Calculated properties

1. gaseous CuH(vtms)⁺, doublet, rearranged, cation of: hydrido(vinyltrimethylsilane)copper: ωB97X-D3(BJ) zero-point energy 4.508 eV
2. chlorine interstitial in low-density a-InGaZnO4 with a density of 5.24 g cm⁻³, EF = E_CBM, with respect to ½Cl2, site geometry at charge -1: chloride ion, d(Cl–Zn) = 2.41 Å, d(Cl–In) = 2.63 Å: DFT (r2SCAN) (remark: a learned potential made the glass; not checked against measurements; one site in one model) formation energy (charge -1) -1.38 eV
3. dehydrated a-SiO2 surface carrying free OH groups (1.4 per nm²) alongside strained, exposed Si atoms, O atom (in CO2; bonded to C, and to Si of the surface) of reacted CO2 (inserted into a surface Si-O bond), adsorbed at an areal density of 0.69/nm²: r²SCAN on r²SCAN+rVV10 geometries (remark: one small patch, and a learned potential made the glass; the surface is metastable, as it has a lower form; other products may be lower) Bader charge of O (ground state) -1.38 e, Bader charge of O (with the core hole, counting its charge) -0.77 e, adsorbate's gain of Bader electrons with the core hole (which overstates the charge transfer) 0.29
4. a-AlOF, reaction Al* + 3 F* + 2 CH3OH(g) → Al vacancy + AlF(OCH3)2(g) + 2 HF(g) at a top Al atom (originally bonded to 4 F and 2 O), after surface restructuring, in a cell of 1.39 nm²: HSE06-D3(BJ)//r²SCAN+rVV10 (remark: r2SCAN+rVV10 missed its lab check on which materials etch; one site of one small amorphous model) overall reaction energy per atom removed 6.22 eV
5. bare Co(0001) surface, surface Co atom (bonded to 9 Co, and to Cl of the adsorbate; 0.1 Å above the adsorbate-free surface's top heavy atom; one of 7 alike) beside reacted Si2Cl6 (split into Cl3Si2 (on Co) and 3 × Cl (on Co)), adsorbed at an areal density of 1.19/nm²: PBEsol ΔSCF on r²SCAN+rVV10 geometries (remark: its lab check passed, but had no case like this; its calibration, in a metal, may not carry over; other products may be lower; about the mean of a spin-split line) core-level Co 2p3/2 binding energy (from the Fermi level, calibrated to one measured line) 778.07 eV
6. Si(nPr)Cl3 adsorbed on bare RuO2(110), coverage 0.85 per nm², intact: vdW-DF2 (remark: the same calculation in r2SCAN+rVV10 missed its lab check; at best metastable, as a reacted form is lower in r2SCAN+rVV10) adsorption energy (negative if bound) -1.08 eV
7. interstitial O in amorphous In-Ga-Zn oxide (In:Ga:Zn = 1:3:6), at a site where it rests at charge 0 as a peroxide ion, with O bonded to Ga at 1.92 Å, Zn at 2.02 Å, and O bonded to Zn at 2.05 Å, Zn at 2.06 Å, In at 2.65 Å: HISS (remark: a learned potential made the glass; not checked against measurements, and a related check on crystals missed; a single hole may be bound too weakly; one site in one model) effective correlation energy U -0.93 eV
8. interstitial C inside the layer in free-standing monolayer InSe: hybrid DFT (HSE06) (remark: the same atoms are lower as another defect; such values missed their lab check) transition level above valence band (+1/0) 0.82 eV, transition level below conduction band (+1/0) 1.45 eV, transition level relative to the vacuum level (+1/0) -5.61 eV, transition level above valence band (0/-1) 1.81 eV, transition level below conduction band (0/-1) 0.45 eV, transition level relative to the vacuum level (0/-1) -4.62 eV
9. C6H4N3⁻ binding to [Bi(H2O)8]³⁺ in water (giving [Bi(C6H5N3)(OH)(H2O)6]²⁺ + H2O), ligand, in any protonation state: benzotriazole: r²SCAN-D4/SMD//B3LYP-D4 with no outer waters (remark: the same calculation in ωB97M-V/SMD missed its lab check; the method's mean absolute error on like measurements is 8.8 log units) log10 of the binding constant at 25 °C 9.1
10. SiCl2I2(ads) → SiClI2(ads) + Cl(ads) on tetragonal MoSi2(110) (Mo/Si termination): harmonic transition-state theory on optB88-vdW//rev-vdW-DF2 (remark: the same calculation in rev-vdW-DF2 missed its lab check on barriers) log10 of the forward rate constant in s⁻¹ (200 °C) 9.6, log10 of the forward rate constant in s⁻¹ (300 °C) 10.2, log10 of the forward rate constant in s⁻¹ (400 °C) 10.5, log10 of the backward rate constant in s⁻¹ (300 °C, per site at unit coverages) 3.3, log10 of the reaction probability per collision from the gas (300 °C) 0.0
11. gas-phase dissociation BH2(OtBu) → BH(OtBu) + H: ωB97M-V//ωB97X-D3(BJ) (remark: not checked against measurements) bond dissociation energy at 0 K 4.43 eV
12. monoclinic HfO2 [P21/c], interstitial O, charge -1, spin 1/2, about C1 symmetry, nucleus: O with 3 Hf at 2.04 to 2.14 Å, 2.51 Å from the atom with the most spin: r²SCAN on HSE06 geometries (remark: this charge is never the stable one) quadrupole coupling eQVzz/h of ¹⁷O 0.82 MHz, net spin on the atom (in its Voronoi cell) 0.039 electrons